Calculated properties

Within PET-OMat-S (machine-learned potential), Hf1 Lu1 N4 Sc3 (Cm, monoclinic) is found to have a ΔE$_{f}$ of -1.7 eV/atom.

PdAg4Zn5 (P4/mmm) was studied in MACE-MPA-0 (machine-learned potential), where its volume per atom equals 16 Å³/atom.

Au2 Ga2 Mg2 Zr1 (C2/m, monoclinic) was studied in DFT-PBEsol, where its volume per atom equals 19 Å³/atom.

Within DFT (r2SCAN), RuCoGa2 (Fm-3m) is found to have a unit-cell edge length a of 5.859 Å.

Within DFT-PBEsol, Al-site Zn (Zn$_{\mathrm{Al}}$) (site 1 of 4) in Al2 As1 Ga1 Sb2 (P3m1, trigonal) (1 of 16 replaced) is found to have a substitution energy of 0.7 eV.

N-site Se (Se$_{\mathrm{N}}$) in C1 Hf2 N1 Zr2 (Cmmm, orthorhombic) (1 of 4 replaced) was studied in DFT (r2SCAN), where its density of states N(E) averaged over approximately E$_{F}$ ± 0.4 eV equals 0.464 states/eV per atom.

Within HSEsol, a neutral Te interstitial (Te$_{\mathrm{i}}$) in Cd1 Te5 Zn4 (I$\bar{4}$, tetragonal) (periodic cell with 30 atoms) is found to have a calculated largest gap near E$_{F}$ of 1.744 eV and a calculated energy separation between the highest filled and lowest empty states of 1.744 eV.

Co1 Cu1 S2 (R$\bar{3}$m, rhombohedral) was studied in DFT-PBEsol, where its bulk elastic modulus equals 117 GPa.

Within Stillinger-Weber (force field), the (010) surface of Cd2HgS2Se (Imm2) (8.4 Å film) is found to have a surface energy γ of 0.8 J m⁻².

Pt-site Cr (Cr$_{\mathrm{Pt}}$) in Pt1 S7 Sn3 Te1 (R3m, rhombohedral) (1 of 4 replaced) was studied in DFT (r2SCAN), where its unit-cell edge length a equals 7.588 Å, its lattice constant c equals 17.52 Å, its average distance from the impurity site to the 6 nearest atoms equals 2.460 Å and its lattice volume change on a per-atom basis equals -0.719 %.

Within DFT (r2SCAN), Pd substituting for Pt in BaPtP2 (P2/m) (1 in 8) is found to have a substitution energy of 0.5 eV.

Within vdW-DF-C09, Au5 Mg2 Pd5 (C2/m, monoclinic) (remark: doubtful: it includes the strain energy of another functional's geometry) is found to have a ΔE$_{f}$ of -0.4 eV/atom.